Simulation summary

When lithium hexahydridoplatinate(IV) (Li2PtH6) [Fm-3m] (ε_biax = +3.6% in the (001) plane, all other strains zero) is calculated with GGA-PBEsol, the energy relative to the unstrained cell is 4.551 meV/atom and the mean in-plane stress, positive in tension is 2.585 GPa.

When HfSe3 [P21/m] (-1.5% biaxial strain in the (001) plane) is calculated with r2SCAN+D3(BJ), the energy relative to the unstrained cell is 4.648 meV/atom and the mean in-plane stress, positive in tension is -2.160 GPa.

We ran GGA-PBEsol on WYN3 [R3c] (-3% axial strain in the [11-20] direction) and found that its energy relative to the unstrained cell is 6.889 meV/atom and its uniaxial stress, positive in tension is -6.396 GPa.

We ran LDA on HgCs2GeSe4 [I-42m] (-3.6% axial strain in the [110] direction) and found that its energy relative to the unstrained cell is 2.124 meV/atom and its uniaxial stress, positive in tension is -0.619 GPa.

We ran Stillinger-Weber (force field) on Zn3Cd2S3Se2 [Imm2] (ε_biax = +3% in the (010) plane, all other strains zero) and found that its energy relative to the unstrained cell is 19.94 meV/atom and its mean in-plane stress, positive in tension is 4.445 GPa.

When Sc2InAlN4 [R-3m] (+0.75% biaxial strain in the (0001) plane) is calculated with PET-OMAD-S (machine-learned potential), the energy relative to the unstrained cell is 1.720 meV/atom and the mean in-plane stress, positive in tension is 3.356 GPa.

When wurtzite cadmium oxide (-1% axial strain in the [1-100] direction) is calculated with MACE-MPA-0 (machine-learned potential), the energy relative to the unstrained cell is 0.277 meV/atom and the uniaxial stress, positive in tension is -0.516 GPa.

We ran r²SCAN on Ge7Si [Cm] (shear strain of +2.25% between the [100] and [010] directions) and found that its energy relative to the unstrained cell is 1.702 meV/atom and its shear stress is 1.080 GPa.